DFT results

monoclinic HfO₂ (P2₁/c, no. 14), Ti(Hf)-Va(O) pair, q = -1, S = 1/2, 3-fold coordinated O site with a mean Hf–O distance of 2.08 Å, approximate C1 symmetry / DD-PBE0 on HSE06 geometries / net spin magnetization summed over all Hf sites -0.10 electrons / net spin magnetization summed over all O sites 0.06 electrons / net spin magnetization summed over all Ti sites 1.04 electrons
hafnium zirconium oxide HfZrO₄ (Pc, no. 7), Oᵢ-Oᵢ pair, ferroelectric orthorhombic phase with alternating (001) planes of Hf and Zr, q = -1, S = 1/2, near-C1 symmetry / r²SCAN on HSE06 geometries (remark: this charge is never the stable one) / net spin magnetization summed over all Hf sites 0.01 electrons / net spin magnetization summed over all O sites 1.01 electrons / net spin magnetization summed over all Zr sites -0.02 electrons
hafnon (HfSiO₄), Va(Si), net charge -3, electron spin 1/2, roughly Cs local symmetry / DD-PBE0 on HSE06 geometries (remark: this charge is never the stable one) / net spin magnetization summed over all Hf sites -0.01 electrons / net spin magnetization summed over all O sites 1.00 electrons / net spin magnetization summed over all Si sites 0.01 electrons